Q: What does MACE-MPA-0 (machine-learned potential) give for the (110) surface of MgZrAg (P4/nmm) (11.6 Å film)?
A: The surface energy is 1.11 J/m².

Q: What does DFT (r2SCAN) give for the (11-20) surface of CoNiCu4 (R-3m) (3.8 Å film) (remark: doubtful: it includes the strain energy of another functional's geometry)?
A: The surface energy is 1.37 J/m².

Task: estimate the DFT-PBEsol result for the (10-10) surface of YNiSn (P-62m) (6.2 Å film).
Answer: surface energy 1.54 J/m²

Q: What does Stillinger-Weber (force field) give for the (100) surface of Cd3Hg2S5 (Imm2) (8.3 Å film)?
A: The surface energy is 0.82 J/m².

Task: estimate the r2SCAN+rVV10 result for the (010) surface plane of Ga$_4$Se$_3$Te$_3$ (Cm) (thickness t = 4.0 Å) (remark: doubtful: it includes the strain energy of another functional's geometry).
Answer: surface energy 0.37 J/m²

Q: What does DFT-PBEsol give for the (001) surface plane of Sn$_2$Cu (Pnma) (thickness t = 5.9 Å)?
A: The surface energy is 0.47 J/m².

Task: estimate the DFT (r2SCAN) result for the (001) surface plane of Ag$_2$K$_2$GeS$_4$ (Fddd) (thickness t = 20.7 Å).
Answer: surface energy 0.23 J/m²

Q: What does DFT-PBEsol give for the (001) surface plane of InAg$_2$ (I4$_1$/amd) (thickness t = 12.6 Å)?
A: The surface energy is 0.81 J/m².

Task: estimate the DFT-PBEsol result for the (001) surface of Ir2Si (Pnma) (7.6 Å film).
Answer: surface energy 2.33 J/m²

Task: estimate the DFT-PBEsol result for the (100) surface plane of Ga$_2$Cu$_3$Au$_6$ (P-1) (thickness t = 13.7 Å) (remark: doubtful: the cells may differ in a second way, such as a distortion that only some of them made, so their differences needn't come from the stated change).
Answer: surface energy 1.13 J/m²

Q: What does hybrid DFT (HSE06) give for the (100) surface plane of PtZnCaGe$_2$ (I-4m2) (thickness t = 8.3 Å) (remark: doubtful: it includes the strain energy of another functional's geometry)?
A: The surface energy is 0.94 J/m².

Q: What does MACE-MPA-0+D3(BJ) (machine-learned potential) give for the (001) surface plane of BiScO$_4$ (P2/c) (thickness t = 10.6 Å)?
A: The surface energy is 1.27 J/m².

Task: estimate the DFT (r2SCAN) result for the (100) surface plane of In$_5$Ni$_2$Zr (I4/mmm) (thickness t = 4.3 Å).
Answer: surface energy 1.12 J/m²

Task: estimate the DFT (r2SCAN) result for the (100) surface of In6PSb5 (C2) (6.8 Å film).
Answer: surface energy 0.48 J/m²

Q: What does DFT-PBEsol give for the (110) surface plane of Al$_2$Fe$_3$B$_2$ (Cmmm) (thickness t = 5.7 Å)?
A: The surface energy is 3.14 J/m².

Task: estimate the r2SCAN+rVV10 result for the (100) surface plane of K$_5$H$_4$F (Immm) (thickness t = 7.8 Å).
Answer: surface energy 0.41 J/m²

Task: estimate the r2SCAN+SOC result for the (010) surface plane of CuRh$_5$Y$_6$ (Cmmm) (thickness t = 14.3 Å) (remark: doubtful: it includes the strain energy of another functional's geometry).
Answer: surface energy 1.33 J/m²

Task: estimate the DFT-PBEsol result for the (100) surface plane of AlCu$_2$TeSe$_2$ (Cmc2$_1$) (thickness t = 11.8 Å).
Answer: surface energy 0.36 J/m²

Q: What does DFT-PBEsol give for the (110) surface plane of Zn$_3$Hf$_5$ (P4/mmm) (thickness t = 11.3 Å)?
A: The surface energy is 2.01 J/m².

Task: estimate the HISS result for the (010) surface of RbCl2F (Cm) (9.2 Å film) (remark: doubtful: it includes the strain energy of another functional's geometry).
Answer: surface energy 0.11 J/m²

Task: estimate the DFT (r2SCAN) result for the (010) surface plane of OsPuB$_4$ (Cmmm) (thickness t = 9.4 Å) (remark: not the ground state).
Answer: surface energy 2.63 J/m²

Task: estimate the DFT-PBEsol result for the (10-10) surface plane of PdZr$_6$Te$_2$ (P-62m) (thickness t = 20.0 Å).
Answer: surface energy 1.45 J/m²

Task: estimate the vdW-DF2 result for the (110) surface plane of Pd$_8$Rh (I4/mmm) (thickness t = 5.8 Å) (remark: doubtful: it includes the strain energy of another functional's geometry).
Answer: surface energy 1.05 J/m²

Task: estimate the PET-OMAD-S (machine-learned potential) result for the (10-10) surface plane of Y$_3$PBi$_2$ (P-3m1) (thickness t = 3.6 Å).
Answer: surface energy 1.20 J/m²

Task: estimate the PET-MAD-S 1.6+D3(BJ) (machine-learned potential) result for the (010) surface plane of HgCd$_4$SeTe$_4$ (Imm2) (thickness t = 11.4 Å).
Answer: surface energy 0.42 J/m²

Task: estimate the DFT-PBEsol result for the (010) surface of Zr3B4 (Immm) (8.8 Å film).
Answer: surface energy 3.27 J/m²

Q: What does WC give for the (100) surface plane of VTaO$_5$ (P4/n) (thickness t = 3.4 Å) (remark: doubtful: it includes the strain energy of another functional's geometry)?
A: The surface energy is 1.58 J/m².

Task: estimate the DFT (r2SCAN) result for the (0001) surface plane of Ir$_3$V (P6$_3$/mmc) (thickness t = 4.3 Å).
Answer: surface energy 2.67 J/m²

Task: estimate the DFT-PBEsol result for the (11-20) surface plane of AgCo$_2$Ru (P3m1) (thickness t = 6.6 Å).
Answer: surface energy 2.18 J/m²

Q: What does MS2 give for the (10-10) surface of Mg2SeTe (R-3m) (10.4 Å film) (remark: doubtful: it includes the strain energy of another functional's geometry)?
A: The surface energy is 0.76 J/m².

Q: What does DFT (r2SCAN) give for the (010) surface of EuH2 (Pnma) (3.6 Å film) (remark: doubtful: it includes the strain energy of another functional's geometry)?
A: The surface energy is 0.68 J/m².

Q: What does r2SCAN+rVV10 give for the (11-20) surface of Y2TeS (R3m) (9.9 Å film)?
A: The surface energy is 1.20 J/m².